When monoclinic Gd<sub>2</sub>W<sub>2</sub>O<sub>9</sub> (P2<sub>1</sub>/c, no. 14) is calculated with DFT (r2SCAN), the G-modulus is 58.5 GPa, the Young's modulus (Y) is 153 GPa, the transverse contraction ratio is 0.31, the mass density is 8.51 g cm⁻³, the bulk modulus is 131 GPa and the universal anisotropy index A^U is 1.4. When tetragonal SrMgRh (P4/nmm, no. 129) is calculated with DFT (r2SCAN), the G-modulus is 22.0 GPa, the Young's modulus (Y) is 56.3 GPa, the transverse contraction ratio is 0.28, the mass density is 4.97 g cm⁻³, the bulk modulus is 41.7 GPa and the universal anisotropy index A^U is 0.82. We ran DFT (r2SCAN) on CuAu2Zn4 (R-3m) and found that its G-modulus is 15.3 GPa, its Young's modulus (Y) is 43.8 GPa, its transverse contraction ratio is 0.44, its mass density is 10.8 g cm⁻³, its bulk modulus is 114 GPa and its universal anisotropy index A^U is 4.7. When tetragonal NiRh<sub>2</sub>Ga<sub>3</sub> (P4/mmm, no. 123) is calculated with DFT (r2SCAN), the G-modulus is 59.1 GPa, the Young's modulus (Y) is 161 GPa, the transverse contraction ratio is 0.36, the mass density is 10.1 g cm⁻³, the bulk modulus is 198 GPa and the universal anisotropy index A^U is 1.2.